Computed values

When an Al atom (bonded to 6 O at 1.87 to 2.09 Å; bonded to the added O; 3.3 Å into the amorphous Al2O3 from the electrode's outer plane) at interstitial O (3.5 Å into the amorphous Al2O3 from the electrode's outer plane) in a stack of Mo(110)/a-Al2O3/Mo(110) stack with 6.2 extra O atoms per nm² is calculated with r²SCAN ΔSCF (remark: atoms' shifts narrowly missed their lab check; one small model of the interface; the stack has a lower, rebuilt form; includes a wider rearrangement of the stack; the frozen core made Al's shifts 12% off in test molecules), the core-level Al 2p binding-energy shift (relative to the same atom without the defect) is -0.31 eV.
We ran RPBE//rev-vdW-DF2 on RhCl(CO)2 adsorbed on Si-terminated MnP-type RhSi(011) (axes b < a < c) (remark: the same calculation in rev-vdW-DF2 missed its lab check on binding energies) and found that its harmonic free energy of adsorption at 10 Pa (200 °C) is -0.57 eV, its harmonic free energy of adsorption at 10 Pa (300 °C) is -0.28 eV and its harmonic free energy of adsorption at 10 Pa (400 °C) is 0.01 eV.
We ran harmonic transition-state theory on rev-vdW-DF2 on the H-transfer step from adsorbed CH3C(O)CC(CH3)O to the Ir(211) surface, CH3C(O)CC(CH3)O* → CH3C(O)CC(CH2)O* + H* (remark: this method missed its lab check on barriers; the barrier may be too low, as DFT didn't follow the whole path) and found that its log10 of the forward rate constant in s⁻¹ (200 °C) is 4.5, its log10 of the forward rate constant in s⁻¹ (300 °C) is 5.8, its log10 of the forward rate constant in s⁻¹ (400 °C) is 6.7 and its log10 of the backward rate constant in s⁻¹ (300 °C, per site at unit coverages) is 4.0.
We ran B2GP-PLYP-D3(BJ)//ωB97X-D3(BJ) on gaseous AcOEt (name: ethyl acetate) (remark: not checked against measurements; the ion is at best metastable) and found that its adiabatic electron affinity (the anion is in loosely held pieces) is -0.28 eV.
We ran r²SCAN+rVV10 on the reaction Si-CH3 + HBr → Si-Br + CH4 of one molecule with one Si-CH3 bond in hydrogenated amorphous silicon carbonitride (SiCN:H) with 39% H (modelled as Si36N22C28H54) (at one 1.87 Å bond picked as typical, with the attacked Si bonded to 1 H and 3 C, and the leaving C to 3 H and 1 Si at angles of 105°, 113° and 114° to the bond, at the transition state) (remark: the glass is a bond-switching model; a higher saddle may lie on the way) and found that its Bader charge of the attacked Si is 2.68 e, its Bader charge of the leaving C is -0.60 e, its Bader charge of the molecule's Br is -0.65 e and its Bader charge of the transferred H is 0.26 e.
When one impact of a neutral 14.3 eV Xe atom on clean Pt(111) (projectile launched 45° from the normal, aimed to miss one top-layer platinum atom by 1.08 Å and another by 1.87 Å, 0 K substrate) is calculated with r²SCAN molecular dynamics (remark: not checked against measurements; one trajectory, not a mean), the number of the slab's bonds left broken is 0.00.
When CH2CH2I* on CH3-precovered Ru(0001), 5.9 CH3 nm⁻² (slab cell with a surface area of 1.02 nm²) is calculated with RPBE//rev-vdW-DF2 (remark: the same calculation in rev-vdW-DF2 missed its lab check on clean surfaces; an adsorbed state may be short-lived), the formation energy (against CH4(g), HI(g) and H2(g)) is 2.80 eV.
We ran PBE0-D3(BJ) on the gas-phase reaction Si(CH3)3(OC(CH3)(CHC(CH3)(O))) → Hacac + Si(CH2)(CH3)2 (Hacac: acetylacetone (enol)) (remark: the same calculation in ωB97M-V missed its lab check on main-group barriers) and found that its activation enthalpy at 298 K (one step) is 289.5 kJ/mol and its activation entropy at 298 K and 1 bar (one step) is 0 J/(mol K).
When a 4-atom Ni cluster on graphene (lowest flat-lying form) is calculated with r²SCAN+rVV10, the shortest Ni-Ni distance within the cluster is 2.20 Å, the shortest distance to a surface C atom is 1.95 Å, the net Bader charge on the cluster is 0.77 e, the net Hirshfeld spin moment on the cluster is 2.2 μB and the adhesion energy against the free cluster frozen in this shape (positive if bound) is 1.82 eV.
We ran HSE06 on r²SCAN+rVV10 geometries on polar orthorhombic (Pca21) HfO2 (+1% biaxially strained (101) film, homogeneous polarization reversal by polar/spacer layer interchange) (remark: not checked against measurements; may be too low, as this method's own top may lie elsewhere) and found that its switching barrier is 43.0 meV per formula unit.
When Mn on Hf's site in HfN in Fm-3m (rich limits set by the pure elements or spontaneous vacancies, ignoring other compounds) is calculated with RPBE on r²SCAN geometries (remark: not checked against measurements), the solution energy (Hf-rich, Mn from bulk Mn) is 1.93 eV and the solution energy (N-rich, Mn from bulk Mn) is 1.17 eV.
We ran transition-state theory on optB88-vdW//r²SCAN+rVV10 (no better than guessing on published processes) on the initial uptake of HfCl4 after the inhibitor butanal (100 Pa; a layer with a one-molecule gap in each cell wherever it stays) on Co(0001) (clean) vs. a-SiO2 (4.1 OH nm⁻²) (10 Pa precursor partial pressure) (remark: r2SCAN+rVV10 missed its lab check on sticking probabilities; first steps on ideal surfaces, not a film's selectivity; one patch of a glass that a learned potential made; the slab has a lower form; this approach missed its lab check on selectivity; uptake on Co(0001) is rough) and found that its log10 of the uptake rate on Co(0001) over that on SiO2 (150 °C) is -10.9 and its log10 of the uptake rate on Co(0001) over that on SiO2 (250 °C) is -9.6.
We ran r²SCAN+rVV10 on the reaction Hf* + 4 F* + 2 CH3COOH(g) → Hf vacancy + HfF2(CH3COO)2(g) + 2 HF(g) at a top Hf atom (originally bonded to 6 F) on HfF4(100) facet (1.52 nm² slab cell) (remark: this method missed its lab check on which materials etch) and found that its overall reaction energy per atom removed is 3.72 eV.
When a C atom (in a molecule with no bond to the surface; bonded to 3 F and C; one of 2 alike) of intact adsorbed hexafluoroacetylacetone (enol) on a-SiO2 functionalized with OH at 4.1 groups/nm² (at a coverage of 0.69/nm²) is calculated with r²SCAN+rVV10 (remark: one small patch, and a learned potential made the glass; the surface is metastable, as it has a lower form), the shortest bond length C-F is 1.33 Å, the longest bond length C-F is 1.34 Å, the bond length C-C is 1.52 Å and the height above the adsorbate-free surface's top heavy atom is 2.2 Å.
When PH3 adsorbed on Si-terminated NiSi2(111) is calculated with rev-vdW-DF2, the shortest bond from adsorbate P to surface Si is 2.33 Å and the P-H bond length within the adsorbate is 1.42 Å.
We ran r²SCAN+rVV10//rev-vdW-DF2 on dissociation of adsorbed HI into H* and I* on Mo(110) at an I precoverage of 6.2 nm⁻² (slab cell with a surface area of 1.12 nm²) (remark: not checked against measurements) and found that its reaction energy (each species adsorbed separately) is -2.33 eV.